{"compound": "baddeleyite-type hafnia", "system": "N interstitial defect neighboring Ta replacing Hf (Nᵢ–Ta_Hf), charge +1, spin 1/2, about C1 symmetry, nucleus: O with 2 Hf at 2.07 Å and 1 Ta at 2.09 Å, 2.61 Å from the atom with the most spin", "method": "r2SCAN on HSE06 geometries", "remark": "this charge is never the stable one; in a test radical the isotropic part was over 25% off the all-electron value", "isotropic ¹⁷O hyperfine constant A_iso [MHz]": -9.23, "A_dip(¹⁷O) (A∥ = A_iso + 2A_dip) [MHz]": -5.18}
{"compound": "HfZrO₄ (HZO)", "space_group": "No. 7", "system": "vacancy on the O sublattice neighboring Ga replacing Hf (V_O–Ga_Hf), polar orthorhombic phase, Hf and Zr in alternate (001) planes, charge -2, spin 1/2, on the O site with 2 Hf and 1 Zr at a mean 2.11 Å, about C1 symmetry, nucleus: O with 1 Hf at 2.02 Å and 2 Zr at 2.03 to 2.11 Å, 5.68 Å from the atom with the most spin", "method": "r2SCAN on HSE06 geometries", "remark": "in a test radical the isotropic part was over 25% off the all-electron value", "isotropic ¹⁷O hyperfine constant A_iso [MHz]": -13.5, "A_dip(¹⁷O) (A∥ = A_iso + 2A_dip) [MHz]": -1.54}
{"compound": "monoclinic zirconium dioxide", "space_group": "No. 14", "system": "W replacing Zr (W_Zr), charge 0, spin 1, about C1 symmetry, nucleus: O with 1 W at 2.02 Å and 2 Zr at 2.07 to 2.18 Å, 2.02 Å from the atom with the most spin", "method": "PBEsol on HSE06 geometries", "isotropic ¹⁷O hyperfine constant A_iso [MHz]": 0.67, "A_dip(¹⁷O) (A∥ = A_iso + 2A_dip) [MHz]": -1.97, "electric quadrupole interaction constant eQV_zz/h of O-17 [MHz]": -1.97, "net unpaired spin inside the atomic Voronoi polyhedron [electrons]": 0.058}
{"compound": "sapphire (aluminum oxide)", "system": "H interstitial defect neighboring Hf replacing Al (Hᵢ–Hf_Al), charge +1, spin 1/2, about C1 symmetry, nucleus: O with 3 Al at 1.86 to 1.99 Å, 1 Hf at 2.00 Å and 1 H at 2.10 Å, 2.1 Å from the atom with the most spin, mean of 2 alike", "method": "DD-PBE0 on HSE06 geometries", "remark": "this charge is never the stable one", "isotropic ¹⁷O hyperfine constant A_iso [MHz]": -10.4, "A_dip(¹⁷O) (A∥ = A_iso + 2A_dip) [MHz]": -7.70, "net unpaired spin inside the atomic Voronoi polyhedron [electrons]": 0.039}
{"compound": "α-quartz germania", "space_group": "No. 152", "system": "Y replacing Ge neighboring N replacing O (Y_Ge–N_O), charge +1, spin 1/2, about C1 symmetry, nucleus: O with 1 Ge at 1.70 Å and 1 Y at 2.05 Å, 3.3 Å from the atom with the most spin", "method": "r2SCAN on HSE06 geometries", "remark": "a lower, rearranged state exists; in a test radical the isotropic part was over 25% off the all-electron value", "isotropic ¹⁷O hyperfine constant A_iso [MHz]": -1.60, "A_dip(¹⁷O) (A∥ = A_iso + 2A_dip) [MHz]": -2.03}
{"compound": "rutile titania", "system": "Pt replacing Ti (Pt_Ti), charge +2, spin 1, about C1 symmetry, nucleus: O with 3 Ti at 1.91 to 2.00 Å, 2.76 Å from the atom with the most spin", "method": "DD-PBE0 on HSE06 geometries", "isotropic ¹⁷O hyperfine constant A_iso [MHz]": -2.12, "A_dip(¹⁷O) (A∥ = A_iso + 2A_dip) [MHz]": -1.54, "electric quadrupole interaction constant eQV_zz/h of O-17 [MHz]": 1.58, "net unpaired spin inside the atomic Voronoi polyhedron [electrons]": 0.024}